* 4H-SiC (P63mc), interstitial B, 4H polytype, charge +2, spin 1/2, about C3v symmetry, nucleus: C with 4 Si at 1.87 to 1.89 Å, 2.92 Å from the atom with the most spin, mean of 3 alike: r2SCAN on HSE06 geometries (remark: in a test radical the isotropic part was over 25% off the all-electron value) isotropic ¹³C hyperfine coupling a 7.27 MHz, axial ¹³C hyperfine coupling b (A∥ = a + 2b) 1.60 MHz